Calculated properties

Within GGA-PBE, Cr2FeSi2P10 (P2_1/c, #14) is found to have a total magnetic moment per atom of 0.27 Bohr magnetons per atom.